Computed values

r²SCAN gives YCu3 (space group Pmmn) a resistivity times mean free path along worst axis of 19.4 ×10⁻¹⁶ Ω m².